## a-InGaZnO4 (cooling rate 270 K/ps), O atom (neighbours Zn at 1.88 Å (which has 3 O), In at 2.04 Å (3 O), In at 2.08 Å (5 O); 2.81 Å from the defect) at an O vacancy holding one H (charge 0; as H on metal; the missing O was bonded to 1 In, 1 Ga and 2 Zn; nearest metals Ga at 1.9 Å, Zn at 2.4 Å, Zn at 2.5 Å, In at 2.9 Å and Ga at 3.4 Å)
r2SCAN results
remark: not checked against measurements; a learned potential made the glass; this form is never the stable one in HSE06
¹⁷O isotropic hyperfine coupling constant: -30.8 MHz
¹⁷O hyperfine tensor eigenvalue closest to zero: -20.6 MHz
intermediate-magnitude ¹⁷O A-tensor principal component: -21.0 MHz
largest-magnitude principal value of the ¹⁷O hyperfine tensor: -50.9 MHz

## amorphous indium gallium zinc oxide with an atomic ratio of In:Ga:Zn = 5:1:3, O atom (neighbours Zn at 2.03 Å (which has 4 O), Zn at 2.06 Å (4 O), In at 2.24 Å (5 O), In at 2.26 Å (5 O); 2.94 Å from the defect) at an O vacancy (charge +1; the missing O was bonded to 4 In; nearest metals In at 2.0 Å, In at 2.0 Å, In at 2.3 Å, In at 3.6 Å and In at 3.7 Å)
LAK on r²SCAN geometries results
remark: not checked against measurements; a learned potential made the glass; it may ionize in a larger cell; this form is never the stable one in HSE06
¹⁷O isotropic hyperfine coupling constant: -34.2 MHz
¹⁷O hyperfine tensor eigenvalue closest to zero: -27.2 MHz
intermediate-magnitude ¹⁷O A-tensor principal component: -27.4 MHz
largest-magnitude principal value of the ¹⁷O hyperfine tensor: -48.1 MHz

## amorphous indium gallium zinc oxide with an atomic ratio of In:Ga:Zn = 2:1:2, O atom (neighbours Ga at 1.87 Å (which has 4 O), Zn at 2.10 Å (4 O), In at 2.26 Å (5 O), In at 2.30 Å (4 O); 2.08 Å from the defect) at an O vacancy (charge +1; the missing O was bonded to 2 In and 1 Ga; nearest metals In at 1.7 Å, In at 2.1 Å, Ga at 2.1 Å, Ga at 3.2 Å and Zn at 3.4 Å)
r2SCAN results
remark: not checked against measurements; a learned potential made the glass; it may ionize in a larger cell; this form is never the stable one in HSE06
¹⁷O isotropic hyperfine coupling constant: -67.7 MHz
¹⁷O hyperfine tensor eigenvalue closest to zero: -56.7 MHz
intermediate-magnitude ¹⁷O A-tensor principal component: -57.0 MHz
largest-magnitude principal value of the ¹⁷O hyperfine tensor: -89.4 MHz

## amorphous indium gallium zinc oxide with an atomic ratio of In:Ga:Zn = 1:3:6, O atom (neighbours Zn at 1.94 Å (which has 3 O), Zn at 1.97 Å (4 O), Zn at 2.00 Å (4 O), Zn at 2.12 Å (5 O); 3.02 Å from the defect) at an O vacancy (charge +1; the missing O was bonded to 1 In, 1 Ga and 2 Zn; nearest metals Zn at 1.8 Å, Zn at 1.9 Å, Ga at 2.3 Å, In at 2.5 Å and Zn at 2.8 Å)
r2SCAN results
remark: not checked against measurements; a learned potential made the glass; this form is never the stable one in HSE06
¹⁷O isotropic hyperfine coupling constant: -47.5 MHz
¹⁷O hyperfine tensor eigenvalue closest to zero: -37.7 MHz
intermediate-magnitude ¹⁷O A-tensor principal component: -37.8 MHz
largest-magnitude principal value of the ¹⁷O hyperfine tensor: -66.8 MHz

## amorphous indium gallium zinc oxide with an atomic ratio of In:Ga:Zn = 1:3:2, O atom (neighbours Ga at 1.83 Å (which has 4 O), Ga at 1.89 Å (3 O), Ga at 1.91 Å (5 O); 2.71 Å from the defect) at an O vacancy holding one H (charge 0; as H on metal; the missing O was bonded to 3 Ga; nearest metals Ga at 1.7 Å, Ga at 2.0 Å, Ga at 2.1 Å, Ga at 3.4 Å and Ga at 3.6 Å)
r2SCAN results
remark: not checked against measurements; a learned potential made the glass; this form is never the stable one in HSE06
¹⁷O isotropic hyperfine coupling constant: -39.6 MHz
¹⁷O hyperfine tensor eigenvalue closest to zero: -32.1 MHz
intermediate-magnitude ¹⁷O A-tensor principal component: -32.4 MHz
largest-magnitude principal value of the ¹⁷O hyperfine tensor: -54.2 MHz

## amorphous indium gallium zinc oxide with an atomic ratio of In:Ga:Zn = 1:1:2, O atom (neighbours Ga at 1.87 Å (which has 4 O), Zn at 1.92 Å (3 O), Zn at 2.03 Å (4 O), In at 2.52 Å (6 O); 3.32 Å from the defect) at an O vacancy (charge +1; the missing O was bonded to 2 In and 2 Zn; nearest metals Zn at 1.7 Å, In at 2.3 Å, In at 2.8 Å, Zn at 3.1 Å and Ga at 3.1 Å)
r2SCAN results
remark: not checked against measurements; a learned potential made the glass; it may ionize in a larger cell; this form is never the stable one in HSE06
¹⁷O isotropic hyperfine coupling constant: -95.0 MHz
¹⁷O hyperfine tensor eigenvalue closest to zero: -81.0 MHz
intermediate-magnitude ¹⁷O A-tensor principal component: -81.0 MHz
largest-magnitude principal value of the ¹⁷O hyperfine tensor: -122 MHz

## amorphous Ga-Zn mixed oxide with a molar Ga-to-Zn ratio of 1:2, O atom (neighbours Zn at 1.93 Å (which has 4 O), Zn at 1.97 Å (4 O), Ga at 1.99 Å (3 O), Zn at 2.28 Å (5 O); 2.59 Å from the defect) at an O vacancy (charge +1; the missing O was bonded to 1 Ga and 2 Zn; nearest metals Ga at 1.7 Å, Zn at 2.0 Å, Zn at 2.3 Å, Ga at 3.2 Å and Ga at 3.5 Å)
LAK on r²SCAN geometries results
remark: not checked against measurements; a learned potential made the glass; this form is never the stable one in HSE06
¹⁷O isotropic hyperfine coupling constant: -59.7 MHz
¹⁷O hyperfine tensor eigenvalue closest to zero: -47.9 MHz
intermediate-magnitude ¹⁷O A-tensor principal component: -48.2 MHz
largest-magnitude principal value of the ¹⁷O hyperfine tensor: -82.9 MHz

## amorphous In-Ga mixed oxide with a molar In-to-Ga ratio of 3:1, O atom (neighbours In at 2.03 Å (which has 4 O), In at 2.07 Å (5 O), In at 2.20 Å (6 O); 2.48 Å from the defect) at an O vacancy (charge +1; the missing O was bonded to 2 In and 1 Ga; nearest metals Ga at 1.8 Å, In at 2.1 Å, In at 2.7 Å, In at 2.9 Å and In at 3.7 Å)
LAK on r²SCAN geometries results
remark: not checked against measurements; a learned potential made the glass; this form is never the stable one in HSE06
¹⁷O isotropic hyperfine coupling constant: -28.3 MHz
¹⁷O hyperfine tensor eigenvalue closest to zero: -19.2 MHz
intermediate-magnitude ¹⁷O A-tensor principal component: -19.9 MHz
largest-magnitude principal value of the ¹⁷O hyperfine tensor: -45.9 MHz

## amorphous indium gallium zinc oxide with an atomic ratio of In:Ga:Zn = 3:2:1, O atom (neighbours Zn at 1.93 Å (which has 4 O), Zn at 2.00 Å (4 O), In at 2.15 Å (6 O), In at 2.37 Å (6 O); H at 2.27 Å; 2.28 Å from the defect) at interstitial H (charge 0; as H on metal; nearest metals Zn at 1.7 Å, Ga at 2.5 Å, In at 2.8 Å, Ga at 2.9 Å and In at 2.9 Å)
LAK on r²SCAN geometries results
remark: a learned potential made the glass; this form is never the stable one in HSE06
¹⁷O isotropic hyperfine coupling constant: -70.0 MHz
¹⁷O hyperfine tensor eigenvalue closest to zero: -31.0 MHz
intermediate-magnitude ¹⁷O A-tensor principal component: -31.0 MHz
largest-magnitude principal value of the ¹⁷O hyperfine tensor: -149 MHz

## amorphous In-Ga oxide (In:Ga = 1:5), O atom (neighbours Ga at 1.87 Å (which has 4 O), Ga at 1.87 Å (4 O), Ga at 1.92 Å (3 O); 3.24 Å from the defect) at an O vacancy (charge +1; the missing O was bonded to 3 Ga; nearest metals Ga at 1.7 Å, Ga at 2.7 Å, Ga at 2.7 Å, Ga at 3.2 Å and Ga at 3.3 Å)
LAK on r²SCAN geometries results
remark: not checked against measurements; a learned potential made the glass; this form is never the stable one in HSE06
¹⁷O isotropic hyperfine coupling constant: -67.4 MHz
¹⁷O hyperfine tensor eigenvalue closest to zero: -58.9 MHz
intermediate-magnitude ¹⁷O A-tensor principal component: -59.1 MHz
largest-magnitude principal value of the ¹⁷O hyperfine tensor: -84.3 MHz

## amorphous In-Ga oxide (In:Ga = 1:2), O atom (neighbours Ga at 1.79 Å (which has 3 O), In at 2.12 Å (5 O), In at 2.22 Å (7 O); 2.72 Å from the defect) at an O vacancy (charge +1; the missing O was bonded to 2 Ga; nearest metals Ga at 1.7 Å, Ga at 1.9 Å, Ga at 2.6 Å, In at 3.3 Å and In at 3.6 Å)
HSE06 on r²SCAN geometries results
remark: not checked against measurements; a learned potential made the glass; this form is never the stable one in HSE06
¹⁷O isotropic hyperfine coupling constant: -43.6 MHz
¹⁷O hyperfine tensor eigenvalue closest to zero: -28.4 MHz
intermediate-magnitude ¹⁷O A-tensor principal component: -29.5 MHz
largest-magnitude principal value of the ¹⁷O hyperfine tensor: -72.8 MHz

## amorphous indium gallium zinc oxide with an atomic ratio of In:Ga:Zn = 4:1:1, O atom (neighbours Zn at 1.96 Å (which has 4 O), Zn at 2.10 Å (5 O), In at 2.12 Å (4 O), In at 2.22 Å (6 O); 3.19 Å from the defect) at an O vacancy (charge +1; the missing O was bonded to 3 In and 1 Zn; nearest metals In at 2.0 Å, In at 2.3 Å, Zn at 2.4 Å, In at 2.4 Å and Zn at 3.2 Å)
HSE06 on r²SCAN geometries results
remark: not checked against measurements; a learned potential made the glass; it may ionize in a larger cell; this form is never the stable one in HSE06
¹⁷O isotropic hyperfine coupling constant: -42.8 MHz
¹⁷O hyperfine tensor eigenvalue closest to zero: -34.5 MHz
intermediate-magnitude ¹⁷O A-tensor principal component: -34.7 MHz
largest-magnitude principal value of the ¹⁷O hyperfine tensor: -59.3 MHz